crystal	symmetry	expt.	functional	ΔH_f [eV atom⁻¹]
Hf4CoN2	Cmcm, orthorhombic	-	r2SCAN	-1.3
ZrTa2N	P4/nmm, tetragonal	-	r2SCAN	-0.9
CdSb-type zinc monoarsenide	-	-	r2SCAN	-0.2
Cu2ScSe3	C2/m, monoclinic	-	r2SCAN	-0.9
CsGaS2-mC16	C2/c, monoclinic	-	HSE06	-1.2
Mg2InN	P63/mmc, hexagonal	-	HSE06	-0.5
half-Heusler YPdBi	F-43m	-	r2SCAN	-1.0
Cd(OH)Br (cadmium hydroxide bromide)	P63mc, hexagonal	-	HSE06+D3	-1.1
Sr5V3O12Cl (strontium chlorovanadate)	P63/m, hexagonal	-	r2SCAN	-3.1
Nd3Cu3Sb4	I-43d	-	HSEsol	-1.0
Dy2Y2Ir3	R-3m, rhombohedral	-	r2SCAN	-0.9
Bi2Fe2Al2O9	Pbam, orthorhombic	-	r²SCAN+U	-2.2
Ag3BO3 (silver(I) orthoborate)	R32, rhombohedral	-	r2SCAN	-1.0
Sr2MgH6	P-3m1, trigonal	-	r²SCAN+rVV10	-0.6
Ti6CN3	P21/m, monoclinic	-	r2SCAN	-1.4
AlTa7N8	Fm-3m, cubic	-	r2SCAN	-1.0
Sr2InOsO6	P21/c	-	r2SCAN	-2.2
K4TeO4	P-1	-	r2SCAN	-1.5
GaSb2Te4	R-3m, rhombohedral	-	r²SCAN+rVV10	-0.1
Sc4CS2	Cmmm, orthorhombic	-	r2SCAN	-1.5
scheelite-type barium tungsten oxide	I41/a, tetragonal	formation enthalpy = -2.947 eV/atom (298 K)	r²SCAN+rVV10	-2.9
CuNiMnO4	P4122, tetragonal	-	r²SCAN+U	-1.4
BaSr2Y2Cu2PtO10	Cm, monoclinic	-	r²SCAN+U	-2.5
IrAu7	Fm-3m	-	r2SCAN	0.2